First-principles data

C2SiSnZr4 (P-6m2), point defect Si_C (q = 0), 32-atom cell, from the pure elements / r2SCAN+rVV10 (remark: doubtful: it includes the strain energy of another functional's geometry) / defect formation energy: 2.63 eV
CGa2Ru2Y (P4/mmm), point defect V_C (q = 0), 24-atom cell, from the pure elements / DFT (r2SCAN) / defect formation energy: -0.69 eV
Au2HfPd (Pmmn), point defect V_Au (q = 0), 32-atom cell, from the pure elements / DFT (r2SCAN) / defect formation energy: 1.67 eV
Hf5Te8 (C2/m), point defect V_Hf (q = 0) (site 1 of 3), 26-atom cell, Hf-rich / SevenNet-l3i5 (machine-learned potential) / defect formation energy: 0.60 eV